{"formula": "amorphous Ta77Al23 oxide", "xc": "r2SCAN+rVV10", "remark": "a learned potential made the glass; this method failed its lab check; its conductivities tend to be low", "diffuson thermal conductivity (Allen-Feldman) at 300 K [W/mK]": 0.657, "thermal diffusivity at 300 K [mm²/s]": 0.303}
{"formula": "a-Zn–Si–O (32.7 at.% Zn, 11.5 at.% Si and 55.8 at.% O)", "xc": "r2SCAN+rVV10", "remark": "a learned potential made the glass; this method failed its lab check; its conductivities tend to be low", "diffuson thermal conductivity (Allen-Feldman) at 300 K [W/mK]": 0.656, "thermal diffusivity at 300 K [mm²/s]": 0.269}
{"formula": "a-Hf–Sc–Ti–O (23.6 at.% Hf, 5.5 at.% Sc, 5.1 at.% Ti and 65.8 at.% O)", "xc": "r2SCAN+rVV10", "remark": "a learned potential made the glass; this method failed its lab check; its conductivities tend to be low", "diffuson thermal conductivity (Allen-Feldman) at 300 K [W/mK]": 0.872, "thermal diffusivity at 300 K [mm²/s]": 0.342}
{"formula": "a-GeSbPSe (atomic ratio Ge:Sb:P:Se = 23:31:7:39)", "xc": "r2SCAN+rVV10", "remark": "a learned potential made the glass; this method failed its lab check; its conductivities tend to be low", "diffuson thermal conductivity (Allen-Feldman) at 300 K [W/mK]": 0.176, "thermal diffusivity at 300 K [mm²/s]": 0.125}
{"formula": "a-In–Si–Zn–O (27.3 at.% In, 8.2 at.% Si, 3.5 at.% Zn and 60.9 at.% O)", "xc": "r2SCAN+rVV10", "remark": "a learned potential made the glass; this method failed its lab check; its conductivities tend to be low", "diffuson thermal conductivity (Allen-Feldman) at 300 K [W/mK]": 0.689, "thermal diffusivity at 300 K [mm²/s]": 0.287}
{"formula": "a-GeSbTeSe (atomic ratio Ge:Sb:Te:Se = 22:22:32:24)", "xc": "r2SCAN+rVV10", "remark": "a learned potential made the glass; this method failed its lab check; its conductivities tend to be low", "diffuson thermal conductivity (Allen-Feldman) at 300 K [W/mK]": 0.149, "thermal diffusivity at 300 K [mm²/s]": 0.119}
{"formula": "a-SnTe₉", "xc": "r2SCAN+rVV10", "remark": "a learned potential made the glass; this method failed its lab check; its conductivities tend to be low", "diffuson thermal conductivity (Allen-Feldman) at 300 K [W/mK]": 0.149, "thermal diffusivity at 300 K [mm²/s]": 0.132}
{"formula": "a-In–Hf–Zr–O (24.3 at.% In, 9 at.% Hf, 4.1 at.% Zr and 62.6 at.% O)", "xc": "r2SCAN+rVV10", "remark": "a learned potential made the glass; this method failed its lab check; its conductivities tend to be low", "diffuson thermal conductivity (Allen-Feldman) at 300 K [W/mK]": 0.808, "thermal diffusivity at 300 K [mm²/s]": 0.325}
{"formula": "amorphous Sb19As9Se72", "xc": "r2SCAN+rVV10", "remark": "a learned potential made the glass; this method failed its lab check; its conductivities tend to be low", "diffuson thermal conductivity (Allen-Feldman) at 300 K [W/mK]": 0.148, "thermal diffusivity at 300 K [mm²/s]": 0.112}
{"formula": "amorphous Ge43Si19Te38", "xc": "r2SCAN+rVV10", "remark": "a learned potential made the glass; this method failed its lab check; its conductivities tend to be low", "diffuson thermal conductivity (Allen-Feldman) at 300 K [W/mK]": 0.175, "thermal diffusivity at 300 K [mm²/s]": 0.129}
{"formula": "amorphous Ta52Zn19Ti17Ge12 oxide", "xc": "r2SCAN+rVV10", "remark": "a learned potential made the glass; this method failed its lab check; its conductivities tend to be low", "diffuson thermal conductivity (Allen-Feldman) at 300 K [W/mK]": 0.737, "thermal diffusivity at 300 K [mm²/s]": 0.311}
{"formula": "a-Si–O–N (38.3 at.% Si, 32.1 at.% O and 29.6 at.% N)", "xc": "r2SCAN+rVV10", "remark": "a learned potential made the glass; this method failed its lab check; its conductivities tend to be low", "diffuson thermal conductivity (Allen-Feldman) at 300 K [W/mK]": 1.15, "thermal diffusivity at 300 K [mm²/s]": 0.590}
{"formula": "a-GeTe (atomic ratio Ge:Te = 15:85)", "xc": "r2SCAN+rVV10", "remark": "a learned potential made the glass; this method failed its lab check; its conductivities tend to be low", "diffuson thermal conductivity (Allen-Feldman) at 300 K [W/mK]": 0.130, "thermal diffusivity at 300 K [mm²/s]": 0.115}
{"formula": "a-SiB₄.₂C₄.₈ (2.847 g/cc)", "xc": "r2SCAN+rVV10", "remark": "a learned potential made the glass; the glass is under strong stress; this method failed its lab check; its conductivities tend to be low", "diffuson thermal conductivity (Allen-Feldman) at 300 K [W/mK]": 1.75, "thermal diffusivity at 300 K [mm²/s]": 0.719}
{"formula": "amorphous Hf54Si27Zr19 oxide", "xc": "r2SCAN+rVV10", "remark": "a learned potential made the glass; this method failed its lab check; its conductivities tend to be low", "diffuson thermal conductivity (Allen-Feldman) at 300 K [W/mK]": 0.713, "thermal diffusivity at 300 K [mm²/s]": 0.311}
{"formula": "amorphous Al50Nb50 oxide", "xc": "r2SCAN+rVV10", "remark": "a learned potential made the glass; this method failed its lab check; its conductivities tend to be low", "diffuson thermal conductivity (Allen-Feldman) at 300 K [W/mK]": 0.916, "thermal diffusivity at 300 K [mm²/s]": 0.408}
{"formula": "a-Ge–Bi–Si–O (21.2 at.% Ge, 12 at.% Bi, 2.1 at.% Si and 64.7 at.% O)", "xc": "r2SCAN+rVV10", "remark": "a learned potential made the glass; this method failed its lab check; its conductivities tend to be low", "diffuson thermal conductivity (Allen-Feldman) at 300 K [W/mK]": 0.492, "thermal diffusivity at 300 K [mm²/s]": 0.239}
{"formula": "a-Al–Si–O–N (24.3 at.% Al, 16.2 at.% Si, 41.1 at.% O and 18.5 at.% N)", "xc": "r2SCAN+rVV10", "remark": "a learned potential made the glass; this method failed its lab check; its conductivities tend to be low", "diffuson thermal conductivity (Allen-Feldman) at 300 K [W/mK]": 1.31, "thermal diffusivity at 300 K [mm²/s]": 0.582}
{"formula": "a-Hf–Si–O (30.3 at.% Hf, 3 at.% Si and 66.7 at.% O)", "xc": "r2SCAN+rVV10", "remark": "a learned potential made the glass; this method failed its lab check; its conductivities tend to be low", "diffuson thermal conductivity (Allen-Feldman) at 300 K [W/mK]": 0.794, "thermal diffusivity at 300 K [mm²/s]": 0.320}
{"formula": "a-Bi–W–Te–O (14.5 at.% Bi, 12.6 at.% W, 4.4 at.% Te and 68.5 at.% O)", "xc": "r2SCAN+rVV10", "remark": "a learned potential made the glass; this method failed its lab check; its conductivities tend to be low", "diffuson thermal conductivity (Allen-Feldman) at 300 K [W/mK]": 0.423, "thermal diffusivity at 300 K [mm²/s]": 0.219}
{"formula": "amorphous Hf85Si15 oxynitride with 42% N", "xc": "r2SCAN+rVV10", "remark": "a learned potential made the glass; this method failed its lab check; its conductivities tend to be low", "diffuson thermal conductivity (Allen-Feldman) at 300 K [W/mK]": 0.750, "thermal diffusivity at 300 K [mm²/s]": 0.315}
{"formula": "amorphous Sb27Sn8Se65", "xc": "r2SCAN+rVV10", "remark": "a learned potential made the glass; this method failed its lab check; its conductivities tend to be low", "diffuson thermal conductivity (Allen-Feldman) at 300 K [W/mK]": 0.172, "thermal diffusivity at 300 K [mm²/s]": 0.130}
{"formula": "a-In–Si–Zn–O (19.6 at.% In, 11.8 at.% Si, 7.8 at.% Zn and 60.8 at.% O)", "xc": "r2SCAN+rVV10", "remark": "a learned potential made the glass; this method failed its lab check; its conductivities tend to be low", "diffuson thermal conductivity (Allen-Feldman) at 300 K [W/mK]": 0.643, "thermal diffusivity at 300 K [mm²/s]": 0.276}
{"formula": "a-Sn–In–W–O (14.6 at.% Sn, 11.9 at.% In, 6.6 at.% W and 66.9 at.% O)", "xc": "r2SCAN+rVV10", "remark": "a learned potential made the glass; this method failed its lab check; its conductivities tend to be low", "diffuson thermal conductivity (Allen-Feldman) at 300 K [W/mK]": 0.680, "thermal diffusivity at 300 K [mm²/s]": 0.290}
{"formula": "a-GeTeSe (atomic ratio Ge:Te:Se = 13:32:55)", "xc": "r2SCAN+rVV10", "remark": "a learned potential made the glass; this method failed its lab check; its conductivities tend to be low", "diffuson thermal conductivity (Allen-Feldman) at 300 K [W/mK]": 0.131, "thermal diffusivity at 300 K [mm²/s]": 0.107}
{"formula": "amorphous Mg39Al35Si26 oxide", "xc": "r2SCAN+rVV10", "remark": "a learned potential made the glass; this method failed its lab check; its conductivities tend to be low", "diffuson thermal conductivity (Allen-Feldman) at 300 K [W/mK]": 1.26, "thermal diffusivity at 300 K [mm²/s]": 0.537}
{"formula": "a-Hf–Si–O–N (28 at.% Hf, 8.4 at.% Si, 45.2 at.% O and 18.4 at.% N)", "xc": "r2SCAN+rVV10", "remark": "a learned potential made the glass; this method failed its lab check; its conductivities tend to be low", "diffuson thermal conductivity (Allen-Feldman) at 300 K [W/mK]": 0.726, "thermal diffusivity at 300 K [mm²/s]": 0.304}
{"formula": "amorphous Ga55In23Zn22 oxide", "xc": "r2SCAN+rVV10", "remark": "a learned potential made the glass; this method failed its lab check; its conductivities tend to be low", "diffuson thermal conductivity (Allen-Feldman) at 300 K [W/mK]": 0.798, "thermal diffusivity at 300 K [mm²/s]": 0.310}
{"formula": "a-Si–Mg–O (31 at.% Si, 3.4 at.% Mg and 65.5 at.% O)", "xc": "r2SCAN+rVV10", "remark": "a learned potential made the glass; this method failed its lab check; its conductivities tend to be low", "diffuson thermal conductivity (Allen-Feldman) at 300 K [W/mK]": 0.985, "thermal diffusivity at 300 K [mm²/s]": 0.561}
{"formula": "a-BCN (atomic ratio B:C:N = 55:33:12, 3.109 g/cc)", "xc": "r2SCAN+rVV10", "remark": "a learned potential made the glass; the glass is under strong stress; this method failed its lab check; its conductivities tend to be low", "diffuson thermal conductivity (Allen-Feldman) at 300 K [W/mK]": 2.15, "thermal diffusivity at 300 K [mm²/s]": 0.822}
{"formula": "amorphous Si50Ti25Zr25 oxide", "xc": "r2SCAN+rVV10", "remark": "a learned potential made the glass; this method failed its lab check; its conductivities tend to be low", "diffuson thermal conductivity (Allen-Feldman) at 300 K [W/mK]": 0.797, "thermal diffusivity at 300 K [mm²/s]": 0.392}
{"formula": "a-Hf–La–O (29.9 at.% Hf, 4.1 at.% La and 66 at.% O)", "xc": "r2SCAN+rVV10", "remark": "a learned potential made the glass; this method failed its lab check; its conductivities tend to be low", "diffuson thermal conductivity (Allen-Feldman) at 300 K [W/mK]": 0.816, "thermal diffusivity at 300 K [mm²/s]": 0.329}